First-principles data

With our DFT code (r²SCAN), we obtain for Be-doped cubic BN (10^18.78 cm⁻³) grown at 900 °C with an anion share of 1 a log10 of the p-type carrier density in 1/cm³ of 18.09 and a supersaturation Δμ of 0.469 eV.
With VASP (PBEsol), we obtain for GaAs:Be (N_Be = 10^18.5 cm⁻³, T<sub>growth</sub> = 850 °C, anion share = 0.5) a log10 of the p-type carrier density in 1/cm³ of 18.50, an acceptor ionization energy of 0.0202 eV, a log10 of the solid solubility limit in atoms/cm³ of 20.73 and a supersaturation Δμ of -1.01 eV.